Computed values

1. tetragonal Ag1 In8 Ni3 (space group P422): DFT (LDA) density of states within about 0.4 eV of the Fermi energy 0.508 states/eV per atom
2. orthorhombic C1 Si3 (space group Imm2), P substituting for Si (P(Si)) (site 3 of 3), 1/24 substitution: DFT (LDA) density of states within about 0.4 eV of the Fermi energy 0.165 states/eV per atom
3. Nb1 S1 Se1, two-dimensional (2D) nanosheet: DFT-PBEsol density of states within about 0.4 eV of the Fermi energy 0.696 states/eV per atom
4. rhombohedral Co3 Ni1 Si4 (space group R3): DFT-PBE density of states within about 0.4 eV of the Fermi energy 0.341 states/eV per atom
5. tetragonal Ca1 In2 Si2 (space group P4mm), Pb substituting for In (Pb(In)) (site 1 of 2), 25% Pb doping: DFT-PBE density of states within about 0.4 eV of the Fermi energy 0.204 states/eV per atom
6. rhombohedral C1 N1 Zr3 (space group R-3), Hf substituting for Zr (Hf(Zr)), 1/18 substitution: DFT-PBE density of states within about 0.4 eV of the Fermi energy 0.594 states/eV per atom
7. rhombohedral C1 N6 Ti7 (space group R-3m): DFT-PBEsol density of states within about 0.4 eV of the Fermi energy 0.376 states/eV per atom
8. trigonal B3 Nb1 V2 (space group P-3m1): DFT-r2SCAN density of states within about 0.4 eV of the Fermi energy 0.242 states/eV per atom
9. cubic Ag1 Ni2 Te4 (space group Fd-3m): DFT-PBEsol density of states within about 0.4 eV of the Fermi energy 0.624 states/eV per atom
10. monoclinic Se2 Ta1 Te2 Zr1 (space group P2/m): DFT-r2SCAN density of states within about 0.4 eV of the Fermi energy 0.447 states/eV per atom
11. alpha-tin (space group Fd-3m): DFT-PBEsol density of states within about 0.4 eV of the Fermi energy 0.112 states/eV per atom
12. triclinic C6 Ti5 W1 (space group P-1), B substituting for C (B(C)) (next to 4 Ti and 2 W), 1/18 substitution: DFT (LDA) density of states within about 0.4 eV of the Fermi energy 0.272 states/eV per atom